DFT results

When monoclinic ordered W$_{0.6}$Mo$_{0.4}$ [C2/m, #12] (biaxially strained by +0.8% in the (001) plane) is calculated with DFT (r2SCAN), the volume is 16.0 Å3/atom.
When hexagonal Ag$_2$CuSn [P$\bar{6}$m2, #187] is calculated with PET-MAD-S 1.6 (machine-learned potential), the B$_0$ is 82 GPa.
We ran DFT (PBEsol) on orthorhombic LiCuO [Cmme, #67] and found that its harmonic average of the effective mass of holes over crystal directions is 0.755 m_0.
We ran DFT (PBEsol) on dhcp Al (P = 6 GPa) and found that its DOS within ~0.2 eV of E$_F$ is 0.384 states/eV per atom and its ⟨v$_F$⟩ is 12.94 10⁵ m/s.
When trigonal Mg$_3$S$_2$Se [P3m1, #156] is calculated with PET-MAD-S 1.6 (machine-learned potential), the formation energy from the elements is -1.60 eV atom⁻¹.
When trigonal ordered AlP$_{0.5}$As$_{0.5}$ [P3m1, #156] is calculated with DFT (PBEsol), the volume is 21.6 Å3/atom.
We ran DFT (PBEsol) on cubic TaCo$_2$ [Fd$\bar{3}$m, #227] and found that its lowest optical phonon frequency at Γ (imaginary shown as negative) is -66.57 cm⁻¹.
We ran DFT (PBEsol) on monoclinic PbGa$_2$O$_4$ [Cc, #9] and found that its cell length a is 5.254 Å, its lattice constant b is 9.373 Å, its c-axis lattice parameter is 8.563 Å, its density is 6.468 g/cm³, its average nearest-neighbour interatomic distance is 1.906 Å and its β (conventional cell) is 90.00 °.
When smithsonite (ZnCO$_3$) [R$\bar{3}$c, #167] is calculated with GW (G₀W₀@PBE), the calculated E$_g$^dir is 7.317 eV.
We ran r2SCAN+rVV10 on tetragonal ordered In$_{0.5}$Ga$_{0.5}$Se [P4/ncc, #130] (remark: doubtful) and found that its DOS within ~0.4 eV of E$_F$ is 0.087 states/eV per atom.
When orthorhombic In$_3$P$_2$As [Imm2, #44] is calculated with DFT (r2SCAN), the transverse sound velocity v$_t$ of the polycrystalline aggregate is 2.547 km s⁻¹ and the elastic-constant Debye temperature T$_D$ is 283.1 K.
When delafossite LuAgO$_2$ is calculated with MS2, the electron band mass is 0.50 m_0.